First-principles data

Within DFT (r2SCAN), AlAg (C2/m, #12) (biaxially strained by +1% in the (100) plane) is found to have a density of states within about 0.2 eV of the Fermi level of 0.347 states/eV per atom and a mean Fermi velocity of 9.763 10⁵ m/s.
Ti$_3$MoN$_4$ (Cmmm, #65) was studied in SCAN, where its density of states within about 0.2 eV of the Fermi level equals 0.394 states/eV per atom.
Within DFT (PBEsol), Y$_3$AlN$_4$ (Cm, #8) is found to have a calculated smallest direct gap of 1.739 eV.
cubic LaAlO$_3$ (Pm$\bar{3}$m, #221) (uniaxial strain ∥ [110]: +2%, transverse dimensions constant) was studied in SCAN (remark: doubtful), where its hole mass (harmonic mean over directions) equals 0.931 m_e.
Within DFT (PBE), ZrMoO$_5$ (Pm, #6) (biaxially strained by +1% in the (010) plane) is found to have a calculated band gap of 0.8 eV.
Within DFT (PBE), Zn$_2$ScAl$_3$O$_8$ (Cm, #8) is found to have a volume of 11 Å³ per atom.
InAlPAs (Pmm2, #25) (+0.5% axial strain in the [001] direction) was studied in DFT (PBEsol), where its calculated smallest direct gap equals 1.006 eV.
Ge$_2$ZrHfO$_6$ (Pmm2, #25) was studied in DFT (PBEsol), where its energy of formation equals -2.3 eV per atom.
Co3Pd (C2/m) (-0.75% biaxial strain in the (001) plane) was studied in DFT (PBEsol), where its longest distance from Co to its first shell of neighbours equals 2.674 Å.
Within GW (G0W0@LDA), zinc-blende InP (F-43m) (-1% biaxial strain in the (001) plane) is found to have a calculated band gap of 1.3 eV. Experiment gives unstrained InP (zincblende, F-43m) a band gap of 1.34 eV (300 K, direct).
Cd2Be2S3Te (P3m1) was studied in DFT (PBE), where its bulk modulus equals 55 GPa.
Ga8Se7S (Cm) (+1.5% shear strain between [100] and [010]) was studied in HSE06@PBE, where its calculated smallest direct gap equals 1.570 eV.
Within hybrid DFT (HSE06), W$_3$SnSe$_6$Te$_2$ (P$\bar{6}$m2, #187) is found to have a calculated band gap of 0.0 eV.
Within PBE0@PBE, Mg$_2$Cd$_3$Zn$_3$O$_8$ (P3m1, #156) (+1.2% axial strain in the [0001] direction) is found to have a calculated smallest direct gap of 2.379 eV.
B3 AlP (+2% biaxial (001) strain at constant perpendicular cell length) was studied in DFT (PBEsol), where its static permittivity equals 11. As measured, unstrained AlP (zincblende, F-43m) has a static permittivity of 9.8.
Within DFT (PBE), WMoO$_6$ (P4/mmm, #123) is found to have a density of states at the Fermi level of 0.047 states/eV per atom, a shear modulus (Hill average) of 120.5 GPa, a Young's modulus (Hill average) of 306.0 GPa, an elastic constant C11 of 577.6 GPa, an elastic constant C12 of 44.88 GPa and an elastic constant C13 of 44.84 GPa.